Simulation summary

crystal & symmetry & functional & volume in a learned potential, at its own relaxed structure [Å³ per atom] & formation energy in a learned potential, at its own relaxed structures [eV per atom] & energy above rivals in a learned potential, at its own relaxed structures [meV per atom] \\
\hline
rhombohedral PdZrF$_6$ & R$\bar{3}$ & the learned potential PET-OMATPES, at its own relaxed structure and not DFT's & 14.90 & -3.005 & 53 \\
orthorhombic CeMnOs$_2$Si$_2$ & Cmmm & the learned potential PET-OMATPES, at its own relaxed structure and not DFT's & 16.25 & -0.566 & 105 \\